Calculated properties

Task: estimate the WC result for monoclinic BaVI4 [P2/m] (parallel spins).
Answer: net moment 0.50 μB/atom

Q: What does r2SCAN meta-GGA give for tetragonal Ti3RuCoCu [I4/mmm] ((001) plane strained biaxially by -1.5%)?
A: The net moment is 0.09 μB/atom.

Q: What does N12 give for half-Heusler ErNiSb?
A: The net moment is 0.91 μB/atom.

Q: What does r2SCAN meta-GGA give for hexagonal YRu2Li3 [P6/mmm]?
A: The net moment is 0.19 μB/atom.

Q: What does DFT-LDA give for tetragonal Fe3Pd5 [P4/mmm] (-2.4% uniaxial strain parallel to [100])?
A: The net moment is 1.28 μB/atom.

Q: What does DFT (PBEsol) give for Na2CaMnP2O8 [P-3m1]?
A: The net moment is 0.36 μB/atom.

Q: What does DFT-LDA give for Zr3VCN3 [P4/mmm] (on the lattice of Zr3HfCN3)?
A: The net moment is 0.14 μB/atom.

Q: What does HSE06+D3(BJ) give for orthorhombic VClBr3 [Pmn21] (P = 2 GPa)?
A: The net moment is 0.20 μB/atom.

Task: estimate the PBEsol+U result for monoclinic ferrous pyrophosphate [P21/c].
Answer: net moment 0.73 μB/atom

Task: estimate the SCAN+rVV10 result for tetragonal Hf2MnFeIr2Al2 [P-4m2].
Answer: net moment 0.50 μB/atom

Task: estimate the r2SCAN+rVV10 result for cubic Cu2TiO4 [Fd-3m].
Answer: net moment 0.29 μB/atom

Q: What does DFT (PBEsol) give for orthorhombic Co5Ni3Pt2 [Amm2]?
A: The net moment is 1.13 μB/atom.

Task: estimate the DFT (PBEsol) result for trigonal CsCrSO6 [P312] (parallel spins).
Answer: net moment 0.11 μB/atom

Task: estimate the rMS-RPBEl result for MnPbSb2O8 [Cmmm] (on the lattice of MnSnSb2O8).
Answer: net moment 0.39 μB/atom

Q: What does HSE06 hybrid DFT give for tetragonal CrAl3 [I4/mmm] (+2% strain along [001], no Poisson relaxation) (remark: not the ground state)?
A: The net moment is 0.68 μB/atom.

Task: estimate the r2SCAN meta-GGA result for trigonal Mn2Ga2Si [P-3m1] ((0001) plane strained biaxially by -3%).
Answer: net moment 0.92 μB/atom

Q: What does r2SCAN+SOC give for tetragonal oxygen [P42/mnm]?
A: The net moment is 1.00 μB/atom.

Q: What does r2SCAN meta-GGA give for Ti3MoCo4 [R-3m]?
A: The net moment is 0.70 μB/atom.

Task: estimate the HSE06 hybrid DFT result for rhombohedral Y2CoAgO6 [R-3] (at the lattice parameters of Y2CoCuO6).
Answer: net moment 0.20 μB/atom

Q: What does HSEsol give for rhombohedral Fe2Co2Pd3 [R3m]?
A: The net moment is 1.65 μB/atom.

Task: estimate the optB86b-vdW result for trigonal Ba2MnO3 [P-3m1] (P = 4 GPa).
Answer: net moment 0.83 μB/atom

Task: estimate the r2SCAN+rVV10 result for tetragonal AlCrRh4Ga2 [P4/mmm].
Answer: net moment 0.00 μB/atom

Q: What does r2SCAN meta-GGA give for Mn2FeCoC4 [I-4]?
A: The net moment is 0.39 μB/atom.

Task: estimate the r2SCAN meta-GGA result for orthorhombic Y4Co3Zn [Pmm2] ((010) plane strained biaxially by -1%) (remark: doubtful: it relaxed to a cell whose proportions differ from the given one's by over 8%).
Answer: net moment 0.22 μB/atom

Q: What does r2SCAN meta-GGA give for Li2NiO2 [P-3m1] (spins up-up-down)?
A: The net moment is 0.13 μB/atom.

Task: estimate the DFT-LDA result for tetragonal NiPtAl2 [P4/mmm] (at the lattice parameters of RhPtAl2).
Answer: net moment 0.00 μB/atom

Q: What does r2SCAN meta-GGA give for monoclinic LiCe2OsO6 [P21/c]?
A: The net moment is 0.10 μB/atom.

Task: estimate the v2-sregTM result for Ti3VTe6 [R-3].
Answer: net moment 0.42 μB/atom

Q: What does DFT (PBEsol) give for CaMoF6 [R-3m]?
A: The net moment is 0.25 μB/atom.

Q: What does BLYP give for orthorhombic LaCrC2 [Amm2] (P = 4 GPa)?
A: The net moment is 0.32 μB/atom.

Q: What does DFT (PBEsol) give for Ir2CoCuAl2 [P4mm]?
A: The net moment is 0.04 μB/atom.

Task: estimate the HSE06 hybrid DFT result for tetragonal cesium tetrafluoromanganate(II) [I4/mmm].
Answer: net moment 0.71 μB/atom